compound	space group	case	functional	remark	result
monoclinic HfO$_{2}$	P2$_{1}$/c	N-F pair (N$_\text{O}$–F$_\text{i}$), S = 1/2 center of charge -1 and roughly C1 symmetry, on the O site coordinated by 3 Hf at 2.08 Å on average	DD-PBE0 on HSE06 geometries	this charge is never the stable one	spin population summed over all F atoms 0.08 electrons; spin population summed over all Hf atoms 0.01 electrons; spin population summed over all N atoms 0.79 electrons; spin population summed over all O atoms 0.12 electrons
Hf1 O4 Zr1	Pc	F at the O position, polar orthorhombic, layer-by-layer Hf/Zr ordering on (001), defect charge 0, total spin 1/2, O site (nearest neighbors: 1 Hf + 2 Zr, avg. 2.11 Å), defect point group ≈ C1	PBEsol on HSE06 geometries	-	spin population summed over all F atoms 0.01 electrons; spin population summed over all Hf atoms 0.15 electrons; spin population summed over all O atoms 0.30 electrons; spin population summed over all Zr atoms 0.54 electrons
α-quartz SiO$_{2}$	P3$_{2}$21	F-P pair (F$_\text{O}$–P$_\text{Si}$), charge state -1, total spin 1/2, approximate point group C1	hybrid DFT (HSE06)	this charge is never the stable one	spin population summed over all F atoms 0.04 electrons; spin population summed over all O atoms 0.28 electrons; spin population summed over all P atoms 0.40 electrons; spin population summed over all Si atoms 0.27 electrons
Ga1 N1	-	F-vacancy pair (F$_\text{N}$–V$_\text{Ga}$), charge state 0, total spin 1/2, approximate point group C1	DD-PBE0 on HSE06 geometries	-	spin population summed over all F atoms 0.00 electrons; spin population summed over all Ga atoms -0.01 electrons; spin population summed over all N atoms 1.01 electrons
β-Ga$_{2}$O$_{3}$	C2/m	F-vacancy pair (F$_\text{O}$–V$_\text{Ga}$), spin-3/2 complex with net charge +1 and nearly Cs symmetry, on the gallium and oxygen sites with 4 O and 3 Ga neighbors at mean distances of 1.84 and 1.91 Å respectively	hybrid DFT (HSE06)	the ground state is unsure	spin population summed over all F atoms 0.00 electrons; spin population summed over all Ga atoms -0.05 electrons; spin population summed over all O atoms 3.05 electrons
bixbyite In$_{2}$O$_{3}$	Ia-3	N-F pair (N$_\text{O}$–F$_\text{i}$), charge state -1, total spin 1/2, approximate point group C1	hybrid DFT (HSE06)	a lower, rearranged state exists	spin population summed over all F atoms 0.00 electrons; spin population summed over all In atoms 0.00 electrons; spin population summed over all N atoms 0.85 electrons; spin population summed over all O atoms 0.16 electrons
m-ZrO$_{2}$	-	F-vacancy pair (F$_\text{O}$–V$_\text{O}$), S = 1/2 center of charge 0 and roughly C1 symmetry, on one O site coordinated by 4 Zr at 2.21 Å on average and another by 3 Zr at 2.09 Å on average	PBEsol on HSE06 geometries	-	spin population summed over all F atoms 0.04 electrons; spin population summed over all O atoms 0.24 electrons; spin population summed over all Zr atoms 0.72 electrons
O1 Zn1	-	F-vacancy pair (F$_\text{O}$–V$_\text{Zn}$), charge state +1, S = 1, approximately Cs symmetry	hybrid DFT (HSE06)	-	spin population summed over all F atoms 0.00 electrons; spin population summed over all O atoms 1.96 electrons; spin population summed over all Zn atoms 0.04 electrons